{"formula": "rhombohedral Ga₂Al₅Sb₇", "sg": "R3m, rhombohedral", "xc": "DFT (PBEsol)", "remark": "without LO-TO splitting", "maximum zone-center phonon frequency (no LO-TO splitting) [1/cm]": 327}
{"formula": "hexagonal Ti₄InSiC₂", "sg": "P6̄m2, hexagonal", "xc": "PET-OMAD-S (machine-learned potential)", "remark": "without LO-TO splitting", "maximum zone-center phonon frequency (no LO-TO splitting) [1/cm]": 649}